Simulation summary

When Pd interstitial migration in hafnium (space group No. 194) is calculated with RPBE on r²SCAN geometries (remark: the same calculation in r2SCAN missed its lab check), the highest transition-state energy, with the substitutional dopant as the zero of energy is 2.31 eV.

We ran r²SCAN on Zn interstitial migration in niobium metal (space group No. 229) (remark: this method missed its lab check) and found that its highest transition-state energy, with the substitutional dopant as the zero of energy is 2.96 eV.

We ran RPBE on r²SCAN geometries on Be interstitial migration in zirconium (space group No. 194) (remark: the same calculation in r2SCAN missed its lab check) and found that its highest transition-state energy, with the substitutional dopant as the zero of energy is 1.28 eV.

We ran optB86b-vdW on r²SCAN geometries on Ag interstitial migration in tungsten (space group No. 223) (remark: the same calculation in r2SCAN missed its lab check) and found that its highest transition-state energy, with the substitutional dopant as the zero of energy is 7.54 eV.